We ran a mean-field microkinetic model on r2SCAN+rVV10//rev-vdW-DF2 (worse than guessing on published processes) on two-step iridium thermal ALD on an Ir(111) substrate with an Ir(hfacac)(CO)2–CH3OH pulse sequence (doses: 10 Pa for 2 s then 100 Pa for 10 s, with 5 s purges, hfac: hexafluoroacetylacetonate) (remark: this model missed its lab check; the model has no sink for the precursor's carbon, so any that stays limits growth; no growth of Ir, with solid C favoured; that may be false, as this functional puts deposition too far uphill) and found that its net Ir gain per ALD cycle at a substrate temperature of 100 °C is 0.00 atoms/nm², its net Ir gain per ALD cycle at a substrate temperature of 300 °C is 0.00 atoms/nm² and its net Ir gain per ALD cycle at a substrate temperature of 400 °C is 0.00 atoms/nm².